DFT results

hybrid DFT (HSE06) run on Si (elemental silicon), Bi-vacancy complex, charge 0, spin 1/2, about Cs symmetry, nucleus: Si with 3 Si at 2.34 to 2.35 Å and 1 Bi at 2.71 Å, 4.57 Å from the atom with the most spin (remark: the ground state is unsure; may be spin-contaminated; rough, as it's sensitive to the k-mesh; the isotropic part lacks core polarization) finished: isotropic ²⁹Si hyperfine parameter A_iso = 37.2 MHz, b(²⁹Si) (A∥ = a + 2b) = 9.86 MHz
DD-PBE0 on HSE06 geometries run on 4H-SiC (P63mc), Si on C's site next to interstitial O, 4H polytype, charge -1, spin 1/2, on the hexagonal site of C, about Cs symmetry, nucleus: Si with 3 C at 1.86 to 1.89 Å and 1 Si at 2.22 Å, 2.22 Å from the atom with the most spin (remark: this charge is never the stable one; the isotropic part lacks core polarization) finished: isotropic ²⁹Si hyperfine parameter A_iso = -172 MHz, b(²⁹Si) (A∥ = a + 2b) = -28.2 MHz